Calculated properties

At the ωB97X-D3(BJ) level, the reaction of TaH2Cl3 with H2 to form TaH3Cl2 and HCl in the gas phase shows a r(Ta–H) for the bond formed in the first product of 1.73 Å, a BO_Mayer(Ta–H) of the new bond in product 1 of 0.95, a Hirshfeld stockholder charge on the first product's tantalum atom of 0.52 e, a length of the newly formed H–Cl bond in the second product of 1.28 Å and a MBO(H–Cl) for the new bond in the second product of 0.99.